According to r2SCAN, Co8Mg3Mn (R3m) has an atomic volume of 13 A^3/atom.

According to r2SCAN+rVV10, C23H12OS2 (C2) has a mean Bader basin volume V_Bader of C of 10.5 Å3, a mean Bader basin volume V_Bader of H of 6.4 Å3, a mean Bader basin volume V_Bader of O of 17.0 Å3 and a mean Bader basin volume V_Bader of S of 23.6 Å3.

At the r2SCAN level, YCo (Pnma) shows a 4d-projected local density of states at the Fermi level per eV per yttrium atom of 0.50 and a 3d-projected local density of states at the Fermi level per eV per cobalt atom of 0.43.

According to r2SCAN, gadolinium-155 Mössbauer spectra of Gd2LiO6Rh (P2_1/c) has a Gd IS (vs. SmPd3 source) of 0.52 mm/s, a quadrupole coupling eQV_zz at the Gd site of -5.75 mm/s, a Vzz at the Gd nucleus of -13.1 ×10²¹ V/m² and an electric field gradient asymmetry η at the gadolinium nucleus of 0.40.

According to r2SCAN, Sr2Pd3AgSb4 (P-4m2) has an atomic volume of 24 A^3/atom.

At the r2SCAN level, InRuSc3 (Fmmm) shows an unscreened free-carrier plasma energy ħω_p of 2.59 eV, a smallest eigenvalue of the unscreened plasma frequency tensor of 2.41 eV, a lowest plasmon excitation energy of 12.95 eV, a solar absorptivity of the opaque material of 43 %, a fraction of daylight transmitted by a 10-nm-thick film of 24 % and a hyperbolic window width of 0.00 eV.

According to r2SCAN+rVV10, Rb2SeSiTe2 (C2/m) has a Vzz at the Si nucleus of -2.72 ×10²¹ V/m², an electric field gradient asymmetry η at the silicon nucleus of 0.66, a Vzz at the Se nucleus of -31.0 ×10²¹ V/m² and an electric field gradient asymmetry η at the selenium nucleus of 0.41.

At the r2SCAN+rVV10 level, Rb2CaHgBr6 (P21/c) shows an E above hull of 31 meV per atom, a cohesive energy of 3.01 eV per atom, a density of 4.46 g/cc and an E_form (SOC) of -1.651 eV per atom.

At the r2SCAN+rVV10 level, K2Nd2S6U (C2/m) shows an electron effective mass along the a axis of 2.0 m₀ and an electron effective mass along [010] of 2.9 m₀.

According to r2SCAN, Hf3Ni2Si3 (Cmcm) has an elastic stiffness constant C44 of 105 GPa, an elastic stiffness constant C55 of 117 GPa and an elastic stiffness constant C66 of 128 GPa.

According to r2SCAN, Mg3Pd (P63/mmc) has a reflectivity at 450 nm of 64 %, a reflectivity at 550 nm of 65 %, a reflectivity at 633 nm of 69 % and a reflectivity at 650 nm of 70 %.

According to r2SCAN, Ca2IrGa7 (P-4m2) has a Re εr at 633 nm wavelength of 4.3 and an ε″(633 nm) of 36.

According to r2SCAN, B4Ti3 (Immm) has a wavelength at the reflectance minimum of 540 nm and a R_min at the reflectivity dip of 46 %.

At the r2SCAN+rVV10 level, AgBi2InSe5 (Cmc2_1) shows an E above hull of 56 meV per atom, a cohesive energy of 3.12 eV per atom, a density of 7.03 g/cc and an E_form (SOC) of -0.358 eV per atom.

According to r2SCAN+rVV10, H5NO6PV (Pca2_1) has a formation energy from the elements of -1.6 eV per atom.

According to r2SCAN+rVV10, TlSeS (C2) has an atomic volume of 27 A^3/atom.

According to r2SCAN, B4Ir5Pu2 (Fmmm) has a formation energy from the elements of -0.7 eV per atom.

According to r2SCAN+U, Ba2La2NiO12W2 (R-3m) has an average Ba Bader charge of 1.63 e, an average La Bader charge of 2.21 e, an average Ni Bader charge of 1.37 e, an average W Bader charge of 3.16 e and an average O Bader charge of -1.28 e.

According to r2SCAN, Ge6Mn6Y (P6/mmm) has a rigidity modulus of 96.3 GPa, a tensile modulus of 233 GPa, a Poisson coefficient of 0.21, a density of 7.49 g/cc, a bulk modulus of 132 GPa and an AU of 0.12.

According to r2SCAN+rVV10, LaSc2Te4 (Cmcm) has a 5d-projected local density of states at the Fermi level per eV per lanthanum atom of 0.33, a 4f-projected local density of states at the Fermi level per eV per lanthanum atom of 0.21, a 3d-projected local density of states at the Fermi level per eV per scandium atom of 1.14, a 5s-projected local density of states at the Fermi level per eV per tellurium atom of 0.003 and a 5p-projected local density of states at the Fermi level per eV per tellurium atom of 0.048.

According to r2SCAN, Hf2N4NbZr (P2/m) has a formation energy from the elements of -1.7 eV per atom.

According to r2SCAN, MgRu2V (P4/mmm) has an ε2^inter(0.5 eV) of 63, an ε2^inter(0.75 eV) of 24, an ε2^inter(1 eV) of 18, an ε2^inter(1.25 eV) of 26, an ε2^inter(1.5 eV) of 27 and an ε2^inter(2 eV) of 32.

At the r2SCAN level, AgGaMg (Pmma) shows a C_abs/V of a small sphere in water (400–700 nm) of 8.5 μm²/μm³ and a C_abs/V of a small sphere in water (700–1350 nm) of 2.8 μm²/μm³.

According to r2SCAN+U+rVV10 shifted to the HSE06 gap, Br8Fe2KLi (P-3) has an E_onset (direct absorption, α = 1/μm) of 3.08 eV, a theoretical onset–gap separation (E_onset − E_gap) of 0.07 eV, an E_onset (direct absorption, α = 10/μm) of 3.19 eV, a direct-transition absorption coefficient α(589 nm) of 0.00 per μm and an ideal PCE at 0.5 μm absorber thickness (direct transitions only) of 3.8 %.

According to r2SCAN, Ca3GaNi8 (R3m) has an atomic volume of 14 A^3/atom.

At the r2SCAN level, SmRh3Si2 (P6/mmm) shows a maximum ρλ over the transport axes of 39.0 ×10⁻¹⁶ Ω m².

At the r2SCAN level, SSeSi2Zr2 (P4mm) shows a reflectivity at 450 nm of 42 %, a reflectivity at 550 nm of 43 %, a reflectivity at 633 nm of 41 % and a reflectivity at 650 nm of 41 %.

According to r2SCAN+rVV10, C12H10Cl2N2S2 (Cc) has a B/G ratio of 2.25, a longitudinal sound velocity of 3.60 km/s, a vt of 1.90 km/s, a mean sound velocity vm of 2.12 km/s, a ΘD of 282 K and a minimum lattice thermal conductivity κ_min of 0.82 W/(m·K).

At the r2SCAN+U level, FeMgO6Sr2 (Fm-3m) shows an ε2^inter(3 eV) of 5.9 and an ε2^inter(5 eV) of 3.2.

According to r2SCAN, AuCaGa2Rh (P4/nmm) has an ε2^inter(3 eV) of 7.0 and an ε2^inter(5 eV) of 5.4.

At the r2SCAN level, Ag2BPPd6 (R-3) shows a plasma frequency of 3.21 eV, a root-mean-square Fermi velocity of 5.06 ×10⁵ m/s, a ρλ of 25.4 ×10⁻¹⁶ Ω m², a ħω_p,min of 3.16 eV, a largest intraband plasma frequency of 3.23 eV and a figure of merit ρλ along the optimal transport axis of 24.9 ×10⁻¹⁶ Ω m².

At the r2SCAN level, SZn (P3m1) shows an in-plane (ab) electron effective mass of 0.21 m₀ and an electron effective mass along the c axis of 0.21 m₀. As measured, SZn (wurtzite, P63mc) has an electron mass of 0.28 m_e (in the basal plane) and an electron mass of 0.28 m_e (along c).